{"compound": "trigonal HfZr3Ti2N6", "space_group": "P-3m1, No. 164", "system": "neutral Ti monovacancy, 48-atom cell, from the pure elements", "method": "LAK", "remark": "doubtful: it includes the strain energy of another functional's geometry", "formation energy E_f [eV]": 2.54}